Calculated properties

| compound | system | method | remark | result |
|---|---|---|---|---|
| amorphous HfO2 with 6.7×10¹⁴ OH/cm² | reaction O-H* + MoO2Cl2 → O-MoOCl2(OH)*, in-plane cell area 1.19 nm² | optB88-vdW//r2SCAN+rVV10 | r2SCAN+rVV10 missed its lab check on barriers; a higher saddle may lie on the way; one patch of a glass that a learned potential made | activation barrier (from the adsorbed state) 0.41 eV; transition-state energy (relative to the separated reactants) -1.28 eV |
| a-InGaZnO (In:Ga:Zn = 4:1:1) | O atom (neighbours Ga at 1.94 Å (which has 5 O), Zn at 2.05 Å (4 O), In at 2.21 Å (5 O), In at 2.23 Å (6 O); 2.57 Å from the defect) at an O vacancy (charge +2; the missing O was bonded to 3 In and 1 Zn; nearest metals Zn at 2.1 Å, In at 2.4 Å, In at 2.7 Å, In at 2.8 Å and Ga at 3.2 Å) | LAK ΔSCF on r2SCAN geometries | not checked against measurements; a learned potential made the glass; includes a lasting rearrangement of the glass; without the cell's charged background, about 0.2 eV higher per unit of positive charge | core-level O 1s binding-energy shift (relative to its element's mean in the defect-free film) 0.73 eV |